Calculated properties

[vdW-DF2] HfTaN2 (space group P-6m2), (11-20) surface, 6.1 Å film (remark: doubtful: it includes the strain energy of another functional's geometry): surface energy γ = 1.99 J/m²
[PET-OMAD-S (machine-learned potential)] orthorhombic HfTi2N3(010) surface (space group Immm), d_slab = 4.4 Å: surface energy γ = 1.42 J/m²
[PBE] monoclinic ordered Zr0.5Ti0.5O2(001) surface (space group P2/c), d_slab = 5.1 Å: surface energy γ = 1.02 J/m²
[RPBE] tetragonal LiBGeO4(100) surface (space group I-4), d_slab = 4.6 Å (remark: doubtful: it includes the strain energy of another functional's geometry): surface energy γ = 0.61 J/m²
[PBE] orthorhombic ordered Hf0.5Ti0.5Si2(110) surface (space group F222), d_slab = 6.3 Å (remark: doubtful: it includes the strain energy of another functional's geometry): surface energy γ = 2.10 J/m²
[PBE] fcc gold(111) surface, d_slab = 21.2 Å (remark: doubtful: it includes the strain energy of another functional's geometry): surface energy γ = 0.58 J/m²; vs measured: Au (Fm-3m): mean surface energy = 1.39 J/m² (at melting point)
[PBE] TiTaGeSi3 (space group C2), (100) surface, 6.4 Å film: surface energy γ = 1.87 J/m²
[revPBE] MnP-type NiSi (space group Pnma), (001) surface, 5.5 Å film (remark: doubtful: it includes the strain energy of another functional's geometry): surface energy γ = 1.77 J/m²
[PBE] monoclinic ordered W0.5Mo0.5Si2(100) surface (space group C2/m), d_slab = 3.9 Å: surface energy γ = 2.33 J/m²
[PET-OMat-S+D3(BJ) (machine-learned potential)] Zn2SeTe (space group R3m), (11-20) surface, 8.3 Å film: surface energy γ = 0.44 J/m²
[r2SCAN] half-Heusler NbRuSb(110) surface (space group F-43m), d_slab = 6.6 Å: surface energy γ = 1.99 J/m²
[r2SCAN] alpha-CsCl (space group Pm-3m), (110) surface, 17.2 Å film (remark: doubtful: it includes the strain energy of another functional's geometry): surface energy γ = 0.18 J/m²